Calculated properties

Crystal	Symmetry	System	Method	Lowest Γ-point phonon frequency excluding acoustic modes (imaginary reported as negative) [cm^-1]
LuScZnIn	I4/mmm, #139	+1.5% equibiaxial strain in (110)	DFT-PBEsol	66.10